DFT results

Task: estimate the DFT (r2SCAN) result for interstitial H next to interstitial O in zinc-blende SiGe (space group F-43m) (an ordered alloy, charge -1, Cs symmetry, local vibrational mode: the highest of 8, mainly a stretch of Si-H) (remark: rough, as the stretch pulls hard on its neighbours).
Answer: isotope shift of the harmonic wavenumber (D in place of the defect's H) -430.4 cm-1 and harmonic H/D wavenumber ratio (D in place of the defect's H) 1.398

Q: What does DFT (PBEsol) give for Ni-doped monoclinic ZrO2 (P21/c) with Ni on 6.25% of cation sites and charge-compensating vacancies on 3.12% of O sites (zero external stress, random alloy modelled by one Zr30Ni2O62 SQS) (remark: not checked against measurements)?
A: The shortest edge of the pseudocubic cell is 5.133 Å, the middle edge of the pseudocubic cell is 5.184 Å and the longest edge of the pseudocubic cell is 5.298 Å.

Q: What does HSE06 on r2SCAN geometries give for an H atom (of a hydroxyl; nearest O at 0.984 and 1.99 Å; its O has Zn at 2.09 Å (which has 4 O), In at 2.20 Å (5 O), In at 2.33 Å (6 O)) at interstitial H (charge -1; as a hydroxyl; nearest metals Zn at 2.3 Å, Zn at 2.5 Å, In at 2.8 Å, In at 2.8 Å and Zn at 2.9 Å) in amorphous phase of In-Ga-Zn-O with 3:1:2 cation stoichiometry (remark: such values missed their lab check, which had only other elements; a learned potential made the glass; it may ionize in a larger cell; metals trap two of the electrons, and in HSE06 such forms are almost never as stable as charge +1)?
A: The quadrupole coupling C_Q of ²H is 0.245 MHz and the field-gradient asymmetry η is 0.02.

Task: estimate the HSE06 + Boltzmann transport with a constant mean free path result for L12 lanthanum tristannide (r2SCAN-optimized geometry) (remark: the same calculation in r2SCAN missed its lab check).
Answer: apparent carrier density from the size of the mean Hall coefficient at 295 K 8.26 ×10²² cm⁻³ and Hall mobility at 295 K per nm of mean free path 0.782 cm²/(V s)

Task: estimate the HSE06 on r2SCAN geometries (VASP) result for Ga_In at the (111) intrinsic stacking fault in InSb (indium(III) antimonide) (space group F-43m) (q = 0, with respect to the same defect in the bulk) (remark: not checked against measurements).
Answer: site energy (0.5 Å from the fault's middle towards the cation face, in hexagonal stacking) 0.018 eV, site energy (3.3 Å from the fault's middle towards the anion face, in hexagonal stacking) 0.017 eV and site energy (4.3 Å from the fault's middle towards the cation face, in cubic stacking) 0.006 eV

Task: estimate the r2SCAN + dilute-defect thermodynamics result for a Cu antisite on the Al site (Cu_Al) in Cu2Al3 (space group P-3m1) (Wyckoff multiplicity 2, site symmetry 3m.) (remark: not checked against measurements).
Answer: effective (Arrhenius) formation energy at 300 °C (stoichiometric crystal) 0.27 eV, effective (Arrhenius) formation energy at 300 °C (0.2 at.% excess Al) 0.51 eV and effective (Arrhenius) formation energy at 300 °C (0.2 at.% excess Cu) 0.12 eV

Task: estimate the detailed balance with unit sticking on rev-vdW-DF2 result for Hacac adsorbed on Si-terminated PtSi(011) (axes b < a < c) (Hacac: acetylacetone (enol)) (remark: this method missed its lab check on binding energies).
Answer: log10 of the desorption rate constant in s⁻¹ (200 °C) -1.5, log10 of the desorption rate constant in s⁻¹ (300 °C) 2.0 and log10 of the desorption rate constant in s⁻¹ (400 °C) 4.4

Task: estimate the r2SCAN+rVV10 result for the etch step (*Si)Si(OH)3 + H2O(g) + NH3(g) → *SiH + NH3(g) + Si(OH)4(g) (H2O breaking the last Si-Si back bond, with NH3 as the proton's relay; once the site has reacted with 2 H2O) on mono-H-terminated Si(100)-(2×1) (one H bonded to each dimer atom) (1.18 nm^2 surface supercell).
Answer: zero-point correction to the activation barrier (from the adsorbed state) -0.02 eV, zero-point correction to the transition-state energy (relative to the separated reactants) 0.17 eV, zero-point correction to the co-adsorption energy of both molecules before reaction 0.19 eV and zero-point correction to the reaction energy (from the separated reactants to the separated products) -0.01 eV